DFT results

Calculations on F-site O (O_F) in iridium trifluoride (R-3c, rhombohedral) with r2SCAN with HSE06 band edges yield a ZPL position for hole capture by a center of charge -1 of 2.37 eV, a relaxation energy for hole capture in charge state -1 of 0.15 eV, a photoluminescence peak energy for radiative recombination of a valence-band hole with the defect in charge state -1 of 2.22 eV and an emission linewidth at room temperature for hole capture by the -1 charge state of 0.21 eV.
With r2SCAN with HSE06 band edges, we obtain for Si-site P (P_Si) in K4 Na2 O15 Si6 (C2/c, monoclinic) (at (0.07, 0.25, 0.89), Wyckoff 8f, defect E_form minimized over allowed chemical potentials) a defect formation energy at mid-gap of 0.54 eV.
Calculations on a vacancy on the Po sublattice (V_Po) in polonium dioxide (Fm-3m, cubic) (defect formation energy minimized over growth conditions) with r2SCAN with HSE06 band edges yield a defect formation energy at mid-gap of 2.07 eV.
Calculations on the (001) surface of MgMo3S4 (P-1) (ending in MgS over S) with r²SCAN yield an isotropic surface stress f (tensile positive) of -1.7 N/m.
With r2SCAN+rVV10, we obtain for the (101) surface of cesium tetrathiotungstate (Pnma, orthorhombic) (top layer Cs, then 2 S and S) a γ_surf of 0.28 J/m^2.
Calculations on the (110) surface of hafnium triselenide (Cmcm, orthorhombic) (top layer Se, then Hf, from the bulk band edges) with r2SCAN+rVV10 yield an electron affinity χ of 4.77 eV.
With r2SCAN with HSE06 band edges, we obtain for a vacancy on the O sublattice (V_O) in calcium tetraborate (Pmn21, orthorhombic) (position 2a, x/a = 0, y/b = 0.78, z/c = 0.6) a number of unpaired electrons in the +2 charge state of 0.00, a number of unpaired electrons in the 0 charge state of 0.00, a number of unpaired electrons in the -1 charge state of 1 and a number of unpaired electrons in the -2 charge state of 0.00.
Calculations on Nb on Sn's site in AlSnSbO6 (P-31c) with r2SCAN with HSE06 band edges (remark: further charges may be stable) yield a ZPL position for hole capture by a center of charge 0 of 3.06 eV, a relaxation energy for hole capture in charge state 0 of 0.79 eV, an avg. phonon energy (h⁺ capture at q = 0) of 91 meV, a lower limit of the Huang-Rhys parameter for hole capture at q = 0 of 8.7, a classical barrier height E_b for nonradiative h⁺ capture at q = 0 of 1.62 eV and a photoluminescence peak energy for radiative recombination of a valence-band hole with the defect in charge state 0 of 2.26 eV.
With r2SCAN+rVV10, we obtain for the (010) surface of Au2 Ba1 S4 Sn1 (C2221, orthorhombic) (top layer Ba, then 2 S, from the bulk band edges) an electron affinity χ of 2.36 eV.
Calculations on the (001) surface of La4CoSnBi (Cmcm) (ending in half a plane of La over La2CoSnBi) with r²SCAN yield an isotropic surface stress f (tensile positive) of 0.7 N/m.
With r2SCAN with HSE06 band edges, we obtain for an O self-interstitial (O_i) in Lu1 Mo1 Na2 O8 P1 (Ibca, orthorhombic) a (+2/+1) double donor level above the valence band of 0.48 eV, a (+2/+1) double donor level below the conduction band of 5.23 eV, a (+1/0) donor level above the valence band of 1.51 eV, a (+1/0) donor level below the conduction band of 4.21 eV, a (0/-1) acceptor level above the valence band of 3.29 eV and a (0/-1) acceptor level below the conduction band of 2.42 eV.
With r2SCAN+rVV10 with HSE06 band edges, we obtain for a vacancy on the Ni sublattice (V_Ni) in CdI2-type nickel dioxide (at the chemical potentials of the host's decomposition phases) (remark: further charges may be stable) a defect formation energy at mid-gap of 4.62 eV.
Calculations on Al-site Mg (Mg_Al) in Al5 Bi3 O12 (Ia-3d, cubic) (16a site, fractional coordinates 0, 0, 0, growth limit where the defect forms most readily) with r2SCAN with HSE06 band edges (remark: further charges may be stable) yield a defect formation energy at mid-gap of -0.79 eV.
With HSE, we obtain for the Ga-Y pair (Ga_Zr–Y_Zr) in monoclinic zirconia a magnetic moment (q = -2) of 0 Bohr magnetons.
Calculations on P-site Se (Se_P) in Ag3 Ge3 P6 Sn2 (I-43m, cubic) (defect formation energy minimized over growth conditions) with r2SCAN with HSE06 band edges (remark: further charges may be stable) yield a defect formation energy at mid-gap of 1.24 eV.
With r2SCAN+rVV10 with HSE06 band edges, we obtain for Th-site Nb (Nb_Th) in Rb2 S4 Sr1 Th1 (P2/m, monoclinic) (remark: further charges may be stable) a ZPL energy for electron capture by the +1 charge state of 1.63 eV, an E_rel (e⁻ capture at q = +1) of 0.50 eV, an average vibrational quantum for electron capture by a centre of charge +1 of 34 meV, a lower bound on the electron–phonon coupling strength (Huang–Rhys S) for electron capture at defect charge +1 of 14.7, a configuration-coordinate crossing-point barrier for electron capture by the +1 charge state of 0.65 eV and a photoluminescence peak energy for radiative recombination of a conduction-band electron with the defect in charge state +1 of 1.14 eV.
Calculations on Cu-site Ni (Ni_Cu) in Cu2 Se3 Si1 (Cc, monoclinic) (position 4a, x/a = 0.01, y/b = 0.25, z/c = 0.5) with HSE yield a (+1/0) donor level above the valence band of 0.19 eV and a (+1/0) donor level below the conduction band of 1.21 eV.
Calculations on the Si-vacancy pair (Si_Ge–V_Ge) in α-quartz germanium dioxide with HSE (remark: the host may rearrange around Si_Ge–v_Ge(-2); Si_Ge–v_Ge can rearrange into a lower defect; v_Ge can rearrange into a lower defect) yield a binding energy E_b (energy cost of separating the pair) for Si_Ge^{0} + V_Ge^{-2} ⇌ (Si_Ge-V_Ge)^{-2} of -0.16 eV.
With PBE0, we obtain for the Al-O pair (Al_Y–O_i) in cubic yttrium oxide a (+2/0) transition level above the valence band of 1.41 eV and a (0/-2) transition level above the valence band of 2.75 eV.
Calculations on the F-In pair (F_O–In_Ga) in β-gallium oxide with HSE yield a binding energy E_b (energy cost of separating the pair) for Fermi level at the host's own trapped hole's level of 0.00 eV, a binding energy E_b (energy cost of separating the pair) for Fermi energy at mid-gap of 0.00 eV, a binding energy E_b (energy cost of separating the pair) for Fermi energy at the conduction band edge of 0.00 eV and a binding energy E_b (energy cost of separating the pair) for neutral pair from neutral constituents of 0.00 eV.
Calculations on F-site S (S_F) in krieselite (Al2GeO4F2) with r2SCAN with HSE06 band edges (remark: further charges may be stable) yield a (0/-1) acceptor level above the valence band of 3.92 eV and a (0/-1) acceptor level below the conduction band of 2.55 eV.
Calculations on a neutral vacancy on the O sublattice (v_O) in shcherbinaite (vanadium pentoxide) (Wyckoff 4e, x = 0.25, y = 0.1, z = 0.49, oxygen-rich growth conditions) with r2SCAN+rVV10 yield an energy of formation of 2.06 eV.
Calculations on Al-site Fe (Fe_Al) in Al1 P3 Sr3 (Cmce, orthorhombic) with r2SCAN+rVV10 with HSE06 band edges yield a ZPL position for hole capture by a center of charge -1 of 1.42 eV, a relaxation energy for hole capture in charge state -1 of 0.35 eV, an avg. phonon energy (h⁺ capture at q = -1) of 31 meV, a lower limit of the Huang-Rhys parameter for hole capture at q = -1 of 11.2, a classical barrier height E_b for nonradiative h⁺ capture at q = -1 of 0.81 eV and a photoluminescence peak energy for radiative recombination of a valence-band hole with the defect in charge state -1 of 1.07 eV.
Calculations on the (131) surface of Fe1 Ni5 (Cmmm, orthorhombic) (top layer Fe1 Ni5, then Fe1 Ni5) with r²SCAN yield a γ_surf of 2.23 J/m^2.